Formula & Space group & System & Theory & Remark & Result \\
\hline
NiRhSi$_{2}$ & P4mm & - & HSE06 & doubtful: the cell is unstable against strain in DFT & incompressibility 208 GPa \\
AlGa$_{2}$Pt$_{4}$Y & R-3m & Pd atom occupying a Pt lattice site (4-fold site), 1 in 16 & mBEEF & doubtful: it includes the strain energy of another functional's geometry & substitution energy E$_{sub}$ 0.44 eV \\